First-principles data

rutile SnO2 in P42/mnm, at 4 GPa
functional: GLLB-SC
electron effective mass m*: 0.26 m_e
lab value: SnO2 (P42/mnm) at ambient pressure: electron mass 0.3 m_e (density-of-states)